Calculated properties

1. oxygen vacancy near the a-HfO2/a-InGa3Zn2O8 interface, a-HfO2 side, 2.0 Å from interface 1, local coordination 3 Hf + 1 Zn: HSE06 hybrid DFT (remark: one site in one model; one charge is only metastable; includes a wider rearrangement of the stack; a charge may be bound only by the small cell; a lower structure may be missing; this method missed its lab check; includes rebonding) ε_vert(+1→+2) − E_VBM(a-InGa3Zn2O8) 3.14 eV, Franck-Condon relaxation energy in charge state +2 after the vertical transition from +1 2.10 eV, mass-weighted displacement ΔQ between charge states +2 and +1 17.5 amu^½ Å
2. interstitial H near the interface of amorphous Al2O3 on amorphous InGa3Zn2O8, 3.0 Å into the amorphous InGa3Zn2O8 from interface 2, bonded to 1 O at charge +1, bonded to 1 Ga + 1 In at charge -1: HSE06 hybrid DFT (remark: one site in one model; a metastable level; the glass itself may hold the carrier; not converged with the cell's size; this method missed its lab check; includes rebonding) ε_vert(0→-1) − E_VBM(a-InGa3Zn2O8) 1.58 eV, Franck-Condon relaxation energy in charge state -1 after the vertical transition from 0 0.96 eV, mass-weighted displacement ΔQ between charge states 0 and -1 4.6 amu^½ Å